DFT results

Q: What does GGA-PBEsol give for NbCaBa$_2$O$_6$ in C2/m, No. 12 (-4.5% uniaxial strain along [100])?
A: The DOS within ~0.2 eV of E$_F$ is 0.964 states/eV per atom, the E$_{strain}$ is 13.98 meV/atom and the σ$_{uniaxial}$ (tensile > 0) is -6.764 GPa.

Task: estimate the LDA result for Ti$_3$Sc in Cmcm, No. 63.
Answer: DOS within ~0.2 eV of E$_F$ 0.943 states/eV per atom

Q: What does GGA-PBEsol give for T′-CuLa$_2$O$_4$ (+3% biaxial strain in the (110) plane, other dimensions held)?
A: The DOS within ~0.2 eV of E$_F$ is 0.124 states/eV per atom, the E$_{strain}$ is 24.08 meV/atom and the average in-plane stress (σ$_{xx}$ + σ$_{yy}$)/2 (tensile > 0) is 8.589 GPa.

Task: estimate the HSE result for Ag$_2$MgSbS$_4$ in I$\bar{4}$2m, No. 121 (on the lattice of MgCu2SbS4).
Answer: DOS within ~0.2 eV of E$_F$ 0.301 states/eV per atom

Task: estimate the HSE result for BiIn$_4$ in P$\bar{3}$m1, No. 164 (+1.6% uniaxial strain along [1-100]).
Answer: DOS within ~0.2 eV of E$_F$ 0.378 states/eV per atom, E$_{strain}$ 0.847 meV/atom and σ$_{uniaxial}$ (tensile > 0) 0.648 GPa

Task: estimate the GGA-PBEsol result for NiRuMoW in Pmm2, No. 25.
Answer: DOS within ~0.2 eV of E$_F$ 0.939 states/eV per atom, average electron speed at the Fermi level 3.469 10⁵ m/s, Hill-averaged shear modulus G$_H$ 111.8 GPa, Young's modulus (Voigt–Reuss–Hill average) 297.7 GPa, directionally averaged bare plasma frequency 5.398 eV and ⟨ρλ⟩ (orientational average) 7.399 10⁻¹⁶ Ω m²

Q: What does r²SCAN give for Pd$_4$TaMg$_3$ in P4/mmm, No. 123 (on the lattice of Mg3HfPd4)?
A: The DOS within ~0.2 eV of E$_F$ is 0.642 states/eV per atom.

Q: What does LDA give for AgCuAl4 in P3m1 (remark: doubtful)?
A: The DOS within ~0.2 eV of E$_F$ is 0.344 states/eV per atom.

Q: What does HSE give for Rh$_2$As in Fm$\bar{3}$m, No. 225?
A: The DOS within ~0.2 eV of E$_F$ is 0.278 states/eV per atom and the average electron speed at the Fermi level is 9.988 10⁵ m/s.

Task: estimate the mBEEF result for B$_5$N$_3$As$_2$ in Imm2, No. 44 (on the lattice of B5N3P2).
Answer: DOS within ~0.2 eV of E$_F$ 0.031 states/eV per atom

Q: What does WC give for ZrHf$_2$C$_3$ in I4/mmm, No. 139?
A: The DOS within ~0.2 eV of E$_F$ is 0.141 states/eV per atom.

Task: estimate the HSE result for PtRhMo$_2$ in Pmmm, No. 47.
Answer: DOS within ~0.2 eV of E$_F$ 0.531 states/eV per atom and average electron speed at the Fermi level 5.574 10⁵ m/s

Q: What does GGA-PBEsol give for CaAuZn2Si in I4mm (-3.6% uniaxial strain along [100], other dimensions held)?
A: The DOS within ~0.2 eV of E$_F$ is 0.324 states/eV per atom, the E$_{strain}$ is 10.68 meV/atom and the σ$_{uniaxial}$ (tensile > 0) is -5.125 GPa.

Q: What does TM give for Ti5Pt3 in Im-3m (on the lattice of Ti5Rh3)?
A: The DOS within ~0.2 eV of E$_F$ is 0.861 states/eV per atom.

Task: estimate the GGA-PBEsol result for Ga$_2$AuCu$_3$Ca$_4$ in Cm, No. 8 (+2% biaxial strain in the (001) plane, other dimensions held).
Answer: DOS within ~0.2 eV of E$_F$ 0.536 states/eV per atom, E$_{strain}$ 6.796 meV/atom and average in-plane stress (σ$_{xx}$ + σ$_{yy}$)/2 (tensile > 0) 2.492 GPa

Q: What does r²SCAN give for InNi$_2$Au$_3$ in P$\bar{6}$m2, No. 187?
A: The DOS within ~0.2 eV of E$_F$ is 0.584 states/eV per atom.

Q: What does MS-B86bl give for Nb2Co in I4/mcm?
A: The DOS within ~0.2 eV of E$_F$ is 0.886 states/eV per atom.

Task: estimate the GGA-PBEsol result for Nb$_2$TiC$_2$ in Immm, No. 71.
Answer: DOS within ~0.2 eV of E$_F$ 0.476 states/eV per atom, Hill-averaged shear modulus G$_H$ 122.1 GPa, Young's modulus (Voigt–Reuss–Hill average) 308.3 GPa, directionally averaged bare plasma frequency 4.304 eV, ⟨ρλ⟩ (orientational average) 12.47 10⁻¹⁶ Ω m² and isotropic Poisson ratio (VRH) 0.262

Task: estimate the WC result for MgScCu2 in Fm-3m (+2% biaxial strain in the (111) plane, other dimensions held).
Answer: DOS within ~0.2 eV of E$_F$ 0.724 states/eV per atom and average electron speed at the Fermi level 4.759 10⁵ m/s

Task: estimate the SG4 result for Nb$_4$Ti in C2/m, No. 12.
Answer: DOS within ~0.2 eV of E$_F$ 1.501 states/eV per atom

Task: estimate the MS2 result for AlNb in P6$_3$/mmc, No. 194.
Answer: DOS within ~0.2 eV of E$_F$ 0.607 states/eV per atom and average electron speed at the Fermi level 5.085 10⁵ m/s

Task: estimate the HSE result for A15 AuTa$_3$.
Answer: DOS within ~0.2 eV of E$_F$ 0.916 states/eV per atom

Task: estimate the TM result for A15 PtV$_3$ in Pm$\bar{3}$n, No. 223 (-1.5% uniaxial strain along [110]).
Answer: DOS within ~0.2 eV of E$_F$ 1.411 states/eV per atom

Task: estimate the HSE result for NbLu$_3$N$_4$ in Cmmm, No. 65 (on the lattice of Sc3NbN4).
Answer: DOS within ~0.2 eV of E$_F$ 0.165 states/eV per atom

Task: estimate the GGA-PBEsol result for BiAu$_2$In in Pm, No. 6 (at 2 GPa).
Answer: DOS within ~0.2 eV of E$_F$ 0.388 states/eV per atom and average electron speed at the Fermi level 9.500 10⁵ m/s

Task: estimate the LDA (VWN) result for Pb$_2$Hf in P4/nmm, No. 129.
Answer: DOS within ~0.2 eV of E$_F$ 0.732 states/eV per atom

Q: What does GGA-PBEsol give for delafossite PdRhO$_2$?
A: The DOS within ~0.2 eV of E$_F$ is 0.164 states/eV per atom, the average electron speed at the Fermi level is 5.355 10⁵ m/s, the ħω_p,ab is 4.036 eV, the c-axis Drude plasma frequency is 0.356 eV, the ⟨ρλ⟩ (orientational average) is 25.40 10⁻¹⁶ Ω m² and the basal-plane ρλ is 17.00 10⁻¹⁶ Ω m².

Q: What does HSEsol give for Nb$_6$TiZr$_2$ in Fmmm, No. 69?
A: The DOS within ~0.2 eV of E$_F$ is 1.152 states/eV per atom.

Task: estimate the r²SCAN result for Al$_3$Rh in P4/nmm, No. 129.
Answer: DOS within ~0.2 eV of E$_F$ 0.401 states/eV per atom

Task: estimate the SCAN+rVV10 result for AlZrSe in P4/nmm, No. 129 (on the lattice of ZrGaSe).
Answer: DOS within ~0.2 eV of E$_F$ 0.449 states/eV per atom

Q: What does OFR2 give for ordered NiIn$_{0.25}$Al$_{0.75}$ in P4/mmm, No. 123?
A: The DOS within ~0.2 eV of E$_F$ is 0.422 states/eV per atom.

Q: What does GGA-PBEsol give for Ta2SiGe in P2/m?
A: The DOS within ~0.2 eV of E$_F$ is 0.415 states/eV per atom, the average electron speed at the Fermi level is 7.547 10⁵ m/s, the Hill-averaged shear modulus G$_H$ is 80.82 GPa, the Young's modulus (Voigt–Reuss–Hill average) is 211.4 GPa, the directionally averaged bare plasma frequency is 6.838 eV and the ⟨ρλ⟩ (orientational average) is 9.208 10⁻¹⁶ Ω m².